First-principles data

Crystal & Symmetry & Case & Theory & Remark & Spin density integrated over the atom's Voronoi cell [electrons] \\
\hline
4H-silicon carbide & P6$_{3}$mc & Si$_{C}$–Si$_{C}$ pair, 4H polytype, charge +1, spin 1/2, on the hexagonal site of C and the hexagonal site of C, about Cs symmetry, nucleus: Si with 4 C at 1.86 to 1.89 Å, 3.75 Å from the atom with the most spin, mean of 2 alike & PBEsol on HSE06 geometries & - & 0.005 \\
monoclinic HfO2 & P21/c & Ta on Hf's site next to Zr on Hf's site, charge 0, spin 1/2, about C1 symmetry, nucleus: Hf with 7 O at 2.04 to 2.25 Å, 3.42 Å from the atom with the most spin & DD-PBE0 on HSE06 geometries & - & 0.009 \\
diamond cubic silicon & Fd$\bar{3}$m & S$_{Si}$–Se$_{Si}$ pair, charge +1, spin 1/2, about C3v symmetry, nucleus: Si with 4 Si at 2.35 to 2.36 Å, 4.62 Å from the atom with the most spin, mean of 3 alike & DD-PBE0 on HSE06 geometries & probably depends on the cell's size; sensitive to the k-mesh & 0.005 \\